First-principles data

Within rev-vdW-DF2, the reaction Rh(EtCp)(chd)* → Rh(cyclo[CH2CHCHCHCHCH])(EtCp)* + H* on Rh(211) precovered with 11.2 H per nm² (1.78 nm² cell, chd: 1,3-cyclohexadiene) (remark: this method missed its lab check on clean surfaces' barriers; the barrier may be far too high, as the path may not begin at the reactant's lowest pose; only an estimate, as no saddle converged; it binds differently on the clean surface; further bonds break past the saddle) is found to have an ETS(covered) − ETS(clean), both relative to the gas phase of 1.18 eV. the reaction Ir(EtCp)(chd)* + H* → Ir(chd)* + EtCpH* on Ir(211) precovered with 5.5 H per nm² (1.82 nm² cell, EtCpH: 1-ethylcyclopentadiene, chd: 1,3-cyclohexadiene) was studied in rev-vdW-DF2 (remark: this method missed its lab check on clean surfaces' barriers; the clean surface's cell may differ in width; the clean surface's value is doubtful), where its ETS(covered) − ETS(clean), both relative to the gas phase equals 1.21 eV. Within optB88-vdW//rev-vdW-DF2, the reaction CH3CH2OH* → CH3CH2O* + H* on Ru(0001) precovered with 1.3 DMPD per nm² (1.59 nm² cell, dmpd: 2,4-dimethylpentadienyl) (remark: the same calculation in rev-vdW-DF2 missed its lab check on clean surfaces' barriers; the clean surface's cell may differ in width) is found to have an ETS(covered) − ETS(clean), both relative to the gas phase of 0.00 eV. Within optB88-vdW//rev-vdW-DF2, the reaction Mo((CH3)3CN)2(N(CH3)2)2* → Mo((CH3)3CN)(N(CH3)2)2* + (CH3)3CN* on Mo(321) precovered with 7.8 H per nm² (1.67 nm² cell) (remark: the same calculation in rev-vdW-DF2 missed its lab check on clean surfaces' barriers; the clean surface's value is doubtful) is found to have an ETS(covered) − ETS(clean), both relative to the gas phase of 0.51 eV. the reaction Co(iPr-amd)2* → Co(CH3CH(CH3)NC(CH3)NC(CH3)CH3)(iPr-amd)* + H* on Co/Si-terminated CoSi(100) precovered with 0.6 iPr-amd per nm² (1.56 nm² cell, iPr-amd: N,N'-diisopropylacetamidinate) was studied in r²SCAN+rVV10//rev-vdW-DF2 (remark: the same calculation in rev-vdW-DF2 missed its lab check on clean surfaces' barriers; the energy of spin polarization is rev-vdW-DF2's; DFT didn't follow the whole path; the slab's lower magnetic state isn't used; may be off by tenths of an eV, from the treatment of spin; may be bound too weakly, as this method favours another spin), where its ETS(covered) − ETS(clean), both relative to the gas phase equals 2.25 eV.